First-principles data

Ar solute at the Σ11 (332)/[1-10] symmetrical tilt grain boundary of bcc Mo, most favorable interstitial site, 1 solute per 0.93 nm² of boundary by r2SCAN (remark: this method missed its lab check) -> E_seg vs. substitutional solute in bulk Mo (E_seg < 0: segregation favored) -0.80 eV
interfacial Cr at coincident Mo(001)/TiN(001), solute occupying an Mo site 1.8 Å from the interface plane, one per 0.79 nm², surface cells matched 8:9, rotated by 45°, TiN strained -0.7% and -0.7% by r2SCAN (remark: not checked against measurements; an idealized interface, with no sites tried inside the TiN) -> E_seg vs. substitutional solute in bulk Mo (E_seg < 0: segregation favored) -0.91 eV